DFT results

scalar-relativistic CCSD(T) predicts that an isolated pair of neutral Si and Cl atoms (lowest electronic state found, relative to the separate atoms) (remark: not checked against measurements) has a V(r = 0.4 Å) of 1151.9 eV, a V(r = 0.45 Å) of 836.2 eV, a V(r = 0.5 Å) of 617.3 eV, a V(r = 0.6 Å) of 358.3 eV, a V(r = 0.7 Å) of 224.4 eV and a V(r = 0.8 Å) of 149.0 eV.
scalar-relativistic MP2 gives the Co–Lu pair (neutral atoms, isolated) (lowest state found, E(AB) − E(A) − E(B)) (remark: not checked against measurements; less sure, as one determinant describes the pair poorly; far from CCSD(T), as second order isn't enough) a V(r = 1.2 Å) of 36.67 eV, a V(r = 1.3 Å) of 18.42 eV, a V(r = 1.4 Å) of 7.389 eV and a V(r = 1.5 Å) of 1.132 eV.
scalar-relativistic ωB97M-V predicts that the Mg–Au pair (neutral atoms, isolated) (lowest state found, E(AB) − E(A) − E(B)) (remark: not checked against measurements) has a V(r = 0.25 Å) of 8964.6 eV, a V(r = 0.3 Å) of 5741.7 eV, a V(r = 0.35 Å) of 3867.1 eV, a V(r = 0.4 Å) of 2705.0 eV, a V(r = 0.45 Å) of 1935.6 eV and a V(r = 0.5 Å) of 1407.1 eV.
scalar-relativistic ωB97M-V gives the C–Fe pair (neutral atoms, isolated) (lowest state found, E(AB) − E(A) − E(B)) (remark: not checked against measurements) a V(r = 0.8 Å) of 49.69 eV, a V(r = 0.9 Å) of 26.01 eV, a V(r = 1 Å) of 12.78 eV, a V(r = 1.1 Å) of 5.243 eV, a V(r = 1.2 Å) of 0.946 eV and a V(r = 1.3 Å) of -1.369 eV.
scalar-relativistic MP2 gives the isolated neutral Ir–Ir diatomic system (lowest state found, E(AB) − E(A) − E(B)) (remark: not checked against measurements; lacks spin-orbit coupling, which matters here; far from CCSD(T), as second order isn't enough) a V(r = 1.6 Å) of 8.905 eV and a V(r = 1.8 Å) of -1.447 eV.
scalar-relativistic CCSD(T) predicts that the H–Xe pair (neutral atoms, isolated) (lowest state found, E(AB) − E(A) − E(B)) (remark: not checked against measurements) has a V(r = 0.05 Å) of 10035.7 eV, a V(r = 0.07 Å) of 6263.0 eV, a V(r = 0.1 Å) of 3635.1 eV, a V(r = 0.125 Å) of 2519.6 eV, a V(r = 0.15 Å) of 1846.8 eV and a V(r = 0.2 Å) of 1109.5 eV.
scalar-relativistic LDA gives an isolated pair of neutral Sr and Lu atoms (lowest electronic state found, relative to the separate atoms) (remark: not checked against measurements) a V(r = 1.4 Å) of 41.49 eV, a V(r = 1.5 Å) of 28.29 eV, a V(r = 1.6 Å) of 19.33 eV, a V(r = 1.8 Å) of 9.227 eV, a V(r = 2 Å) of 4.587 eV and a V(r = 2.2 Å) of 2.206 eV.
scalar-relativistic r2SCAN gives the P–Ba pair (neutral atoms, isolated) (lowest state found, E(AB) − E(A) − E(B)) (remark: not checked against measurements) a V(r = 1.2 Å) of 75.68 eV, a V(r = 1.3 Å) of 50.99 eV, a V(r = 1.4 Å) of 33.52 eV, a V(r = 1.5 Å) of 21.69 eV, a V(r = 1.6 Å) of 13.78 eV and a V(r = 1.8 Å) of 4.656 eV.
scalar-relativistic r2SCAN gives the Kr–Nb pair (neutral atoms, isolated) (lowest state found, E(AB) − E(A) − E(B)) (remark: not checked against measurements) a V(r = 0.3 Å) of 9266.5 eV, a V(r = 0.35 Å) of 6179.0 eV, a V(r = 0.4 Å) of 4319.0 eV, a V(r = 0.45 Å) of 3153.4 eV, a V(r = 0.5 Å) of 2270.5 eV and a V(r = 0.6 Å) of 1223.3 eV.
scalar-relativistic LDA gives the Mg–Rh pair (neutral atoms, isolated) (lowest state found, E(AB) − E(A) − E(B)) (remark: not checked against measurements) a V(r = 0.5 Å) of 1035.4 eV, a V(r = 0.6 Å) of 582.8 eV, a V(r = 0.7 Å) of 350.9 eV, a V(r = 0.8 Å) of 218.7 eV, a V(r = 0.9 Å) of 138.3 eV and a V(r = 1 Å) of 86.92 eV.
scalar-relativistic LDA gives the Mn–Pt pair (neutral atoms, isolated) (lowest state found, E(AB) − E(A) − E(B)) (remark: not checked against measurements) a V(r = 0.7 Å) of 719.8 eV, a V(r = 0.8 Å) of 407.1 eV and a V(r = 0.9 Å) of 237.9 eV.
scalar-relativistic PBE0 gives the Br–Ta pair (neutral atoms, isolated) (lowest state found, E(AB) − E(A) − E(B)) (remark: not checked against measurements; lacks spin-orbit coupling, which matters here) a V(r = 1.1 Å) of 131.2 eV, a V(r = 1.2 Å) of 85.84 eV, a V(r = 1.3 Å) of 55.14 eV, a V(r = 1.4 Å) of 34.85 eV, a V(r = 1.5 Å) of 21.40 eV and a V(r = 1.6 Å) of 12.40 eV.
scalar-relativistic PBE0 gives the Co–Mo pair (neutral atoms, isolated) (lowest state found, E(AB) − E(A) − E(B)) (remark: not checked against measurements) a V(r = 0.25 Å) of 11462.3 eV, a V(r = 0.3 Å) of 7389.7 eV, a V(r = 0.35 Å) of 4943.2 eV, a V(r = 0.4 Å) of 3443.3 eV, a V(r = 0.45 Å) of 2453.7 eV and a V(r = 0.5 Å) of 1792.4 eV.
scalar-relativistic LDA predicts that the Ru–Os pair (neutral atoms, isolated) (lowest state found, E(AB) − E(A) − E(B)) (remark: not checked against measurements; lacks spin-orbit coupling, which matters here) has a V(r = 1.1 Å) of 135.2 eV, a V(r = 1.2 Å) of 78.46 eV, a V(r = 1.3 Å) of 43.65 eV, a V(r = 1.4 Å) of 22.43 eV, a V(r = 1.5 Å) of 9.645 eV and a V(r = 1.6 Å) of 2.082 eV.
scalar-relativistic PBE0 predicts that an isolated pair of neutral C and Sb atoms (lowest electronic state found, relative to the separate atoms) (remark: not checked against measurements) has a V(r = 1.1 Å) of 34.28 eV, a V(r = 1.2 Å) of 20.22 eV, a V(r = 1.3 Å) of 10.77 eV, a V(r = 1.4 Å) of 4.598 eV, a V(r = 1.5 Å) of 0.731 eV and a V(r = 1.6 Å) of -1.549 eV.
scalar-relativistic LDA gives the Tc–Ir pair (neutral atoms, isolated) (lowest state found, E(AB) − E(A) − E(B)) (remark: not checked against measurements) a V(r = 0.8 Å) of 666.3 eV, a V(r = 0.9 Å) of 391.2 eV and a V(r = 1 Å) of 232.1 eV.
scalar-relativistic PBE0 gives an isolated pair of neutral Ga and Lu atoms (lowest electronic state found, relative to the separate atoms) (remark: not checked against measurements) a V(r = 0.35 Å) of 7760.3 eV, a V(r = 0.4 Å) of 5218.1 eV, a V(r = 0.45 Å) of 3641.8 eV, a V(r = 0.5 Å) of 2611.7 eV, a V(r = 0.6 Å) of 1401.1 eV and a V(r = 0.7 Å) of 764.1 eV.
scalar-relativistic MP2 gives an isolated pair of neutral Al and Zr atoms (lowest electronic state found, relative to the separate atoms) (remark: not checked against measurements; less sure, as one determinant describes the pair poorly) a V(r = 1.5 Å) of 13.37 eV, a V(r = 1.6 Å) of 8.708 eV and a V(r = 1.8 Å) of 3.410 eV.
scalar-relativistic r2SCAN predicts that an isolated pair of neutral F and Cr atoms (lowest electronic state found, relative to the separate atoms) (remark: not checked against measurements) has a V(r = 1.5 Å) of -3.554 eV.
scalar-relativistic MP2 predicts that the Ti–Ir pair (neutral atoms, isolated) (lowest state found, E(AB) − E(A) − E(B)) (remark: not checked against measurements) has a V(r = 0.9 Å) of 221.2 eV.
scalar-relativistic Hartree-Fock predicts that the Si–Te pair (neutral atoms, isolated) (lowest state found, E(AB) − E(A) − E(B)) (remark: not checked against measurements) has a V(r = 0.6 Å) of 815.2 eV, a V(r = 0.7 Å) of 500.0 eV, a V(r = 0.8 Å) of 306.3 eV, a V(r = 0.9 Å) of 193.1 eV, a V(r = 1 Å) of 126.5 eV and a V(r = 1.1 Å) of 85.39 eV.
scalar-relativistic r2SCAN gives the Xe–Lu pair (neutral atoms, isolated) (lowest state found, E(AB) − E(A) − E(B)) (remark: not checked against measurements) a V(r = 1.5 Å) of 46.15 eV, a V(r = 1.6 Å) of 32.64 eV, a V(r = 1.8 Å) of 16.54 eV, a V(r = 2 Å) of 8.516 eV, a V(r = 2.2 Å) of 4.430 eV and a V(r = 2.4 Å) of 2.298 eV.
scalar-relativistic r2SCAN predicts that the Be–Xe pair (neutral atoms, isolated) (lowest state found, E(AB) − E(A) − E(B)) (remark: not checked against measurements) has a V(r = 0.125 Å) of 9843.6 eV, a V(r = 0.15 Å) of 7194.3 eV, a V(r = 0.2 Å) of 4239.6 eV, a V(r = 0.25 Å) of 2668.8 eV, a V(r = 0.3 Å) of 1767.7 eV and a V(r = 0.35 Å) of 1231.3 eV.
scalar-relativistic r2SCAN gives an isolated pair of neutral Cu and Ru atoms (lowest electronic state found, relative to the separate atoms) (remark: not checked against measurements) a V(r = 0.3 Å) of 8116.7 eV, a V(r = 0.35 Å) of 5455.0 eV, a V(r = 0.4 Å) of 3775.1 eV, a V(r = 0.45 Å) of 2698.7 eV, a V(r = 0.5 Å) of 1983.2 eV and a V(r = 0.6 Å) of 1043.1 eV.
scalar-relativistic ωB97M-V predicts that the Tl–Pb pair (neutral atoms, isolated) (lowest state found, E(AB) − E(A) − E(B)) (remark: not checked against measurements) has a V(r = 1 Å) of 430.5 eV and a V(r = 1.1 Å) of 277.0 eV.
scalar-relativistic ωB97M-V predicts that the In–Au pair (neutral atoms, isolated) (lowest state found, E(AB) − E(A) − E(B)) (remark: not checked against measurements) has a V(r = 0.9 Å) of 498.6 eV, a V(r = 1 Å) of 317.7 eV, a V(r = 1.1 Å) of 205.5 eV, a V(r = 1.2 Å) of 134.3 eV, a V(r = 1.3 Å) of 88.34 eV and a V(r = 1.4 Å) of 57.28 eV.
scalar-relativistic MP2 predicts that the Zn–La pair (neutral atoms, isolated) (lowest state found, E(AB) − E(A) − E(B)) (remark: not checked against measurements) has a V(r = 1.5 Å) of 22.79 eV, a V(r = 1.6 Å) of 15.69 eV, a V(r = 1.8 Å) of 7.689 eV, a V(r = 2.4 Å) of 0.537 eV and a V(r = 2.6 Å) of 0.058 eV.
scalar-relativistic ωB97M-V predicts that the He–Mg pair (neutral atoms, isolated) (lowest state found, E(AB) − E(A) − E(B)) (remark: not checked against measurements) has a V(r = 0.05 Å) of 5044.0 eV, a V(r = 0.07 Å) of 3250.6 eV, a V(r = 0.1 Å) of 1968.0 eV, a V(r = 0.125 Å) of 1397.0 eV, a V(r = 0.15 Å) of 1032.9 eV and a V(r = 0.2 Å) of 613.3 eV.
scalar-relativistic CCSD(T) predicts that an isolated pair of neutral Na and K atoms (lowest electronic state found, relative to the separate atoms) (remark: not checked against measurements) has a V(r = 0.4 Å) of 1008.3 eV, a V(r = 0.45 Å) of 752.2 eV, a V(r = 0.5 Å) of 555.4 eV, a V(r = 0.6 Å) of 314.0 eV, a V(r = 0.7 Å) of 190.4 eV and a V(r = 0.8 Å) of 123.7 eV.
scalar-relativistic MP2 gives the Ar–Pd pair (neutral atoms, isolated) (lowest state found, E(AB) − E(A) − E(B)) (remark: not checked against measurements) a V(r = 0.7 Å) of 519.2 eV, a V(r = 0.8 Å) of 305.8 eV, a V(r = 0.9 Å) of 183.3 eV, a V(r = 1 Å) of 113.2 eV, a V(r = 1.1 Å) of 71.91 eV and a V(r = 1.2 Å) of 46.49 eV.
scalar-relativistic r2SCAN gives the Si–Pd pair (neutral atoms, isolated) (lowest state found, E(AB) − E(A) − E(B)) (remark: not checked against measurements) a V(r = 1.8 Å) of -2.271 eV and a V(r = 2 Å) of -3.418 eV.
scalar-relativistic ωB97M-V gives the Fe–Tl pair (neutral atoms, isolated) (lowest state found, E(AB) − E(A) − E(B)) (remark: not checked against measurements) a V(r = 0.35 Å) of 7555.9 eV, a V(r = 0.4 Å) of 5145.9 eV, a V(r = 0.45 Å) of 3632.0 eV, a V(r = 0.5 Å) of 2629.4 eV, a V(r = 0.6 Å) of 1415.1 eV and a V(r = 0.7 Å) of 786.6 eV.